| Formula | Symmetry | Case | Theory | Remark | Result |
|---|---|---|---|---|---|
| rhombohedral LAO | - | (V_La + H_i) complex, charge -2, C2 symmetry, local vibrational mode: the highest of 2, mainly a stretch of O-H | DFT (r2SCAN) | - | H→D isotope shift of the defect's harmonic vibrational frequency -1001.1 cm⁻¹; ν(H)/ν(D) (harmonic, H → D at the defect) 1.375; ¹⁶O → ¹⁸O isotope shift of the harmonic frequency for an O atom 0.97 Å from the defect H atom -11.7 cm⁻¹ |
| zircon-type hafnium orthosilicate | - | (Si_Hf + V_Hf) complex, charge -4, C2 symmetry, local vibrational mode: the 2nd highest of 3 found about its light atoms, in a phonon gap | DFT (r2SCAN) | its lab check passed, but had no case like this | ²⁸Si→³⁰Si isotope shift of the harmonic frequency for the defect's Si atom -6.5 cm⁻¹ |
| bixbyite indium(III) oxide | Ia-3 | (Hf_In + N_O) complex, charge 0, C1 symmetry, local vibrational mode: the only one | DFT (r2SCAN) | its lab check passed, but had no case like this | harmonic wavenumber shift Δν for ¹⁵N-for-¹⁴N substitution at the defect's nitrogen atom -16.6 cm⁻¹ |
| GaP (gallium(III) phosphide) | - | (O_P + Si_Ga) complex, charge 0, Cs symmetry, local vibrational mode: the 2nd highest of 6, an asymmetric P-Si-P stretch | DFT (r2SCAN) | - | ²⁸Si→³⁰Si isotope shift of the harmonic frequency for the defect's Si atom -9.7 cm⁻¹ |
| InP (indium(III) phosphide) | - | (Be_In + N_P) complex, charge +2, Cs symmetry, local vibrational mode: the highest of 9 found about its light atoms, shared by the defect's Be and N | DFT (r2SCAN) | - | harmonic wavenumber shift Δν for ¹⁵N-for-¹⁴N substitution at the defect's nitrogen atom -21.7 cm⁻¹ |
| wurtzite GaN | P63mc | S on N's site next to a vacancy of Ga, charge -1, C1 but nearly Cs symmetry, local vibrational mode: the highest of 4, in a phonon gap | DFT (r2SCAN) | its lab check passed, but had no case like this | isotopic shift of the harmonic frequency on replacing the defect's ³²S with ³⁴S -3.8 cm⁻¹ |
| ZnO (zinc(II) oxide) | - | (Li_Zn + Li_i) complex, charge 0, Cs symmetry, local vibrational mode: the 5th highest of 8, shared by the defect's Li and Li, in a phonon gap | DFT (r2SCAN) | its lab check passed, but had no case like this; the structure may be metastable in r2SCAN | harmonic ν̃(⁶Li) − ν̃(⁷Li) with both of the defect's Li substituted 9.5 cm⁻¹ |
| C-type yttria | - | (Si_Y + V_O) complex, charge +2, C1 symmetry, local vibrational mode: the 2nd highest of 4 | DFT (r2SCAN) | its lab check passed, but had no case like this | ²⁸Si→³⁰Si isotope shift of the harmonic frequency for the defect's Si atom -11.4 cm⁻¹ |
| ordered Hf0.5Zr0.5O2 | Pc | (C_O + Ga_Hf) complex, polar orthorhombic phase, Hf and Zr in alternate (001) planes, charge +3, at a 3-fold site of O, C1 symmetry, local vibrational mode: the 2nd highest of 4 | DFT (r2SCAN) | its lab check passed, but had no case like this; the structure may be metastable in r2SCAN | Δω_harm (¹²C→¹³C at defect C) -23.0 cm⁻¹; ¹⁶O → ¹⁸O isotope shift of the harmonic frequency for an O atom 1.40 Å from the defect C atom -9.5 cm⁻¹ |
| GaSb (gallium antimonide) | - | (Si_Sb + H_i) complex, charge 0, C3v symmetry, local vibrational mode: the highest of 4, mainly a stretch of Si-H | DFT (r2SCAN) | rough, as the stretch pulls hard on its neighbours | H→D isotope shift of the defect's harmonic vibrational frequency -542.7 cm⁻¹; ν(H)/ν(D) (harmonic, H → D at the defect) 1.402 |
| 4H-silicon carbide | P63mc | (Ga_Si + Mg_Si) complex, 4H polytype, charge 0, Cs symmetry, local vibrational mode: the 2nd highest of 3, mostly of atoms other than the defect's Mg, in a phonon gap | DFT (r2SCAN) | its lab check passed, but had no case like this | harmonic wavenumber shift Δν̃ of the ²⁶Mg-labelled defect relative to the ²⁴Mg defect -0.6 cm⁻¹ |
| hexagonal lanthana | P-3m1 | (Al_La + Zr_La) complex, charge +1, C1 but nearly Cs symmetry, local vibrational mode: the 3rd highest of 4 found about its light atoms | DFT (r2SCAN) | its lab check passed, but had no case like this | ¹⁶O → ¹⁸O isotope shift of the harmonic frequency for an O atom 1.81 Å from the defect Al atom -8.5 cm⁻¹ |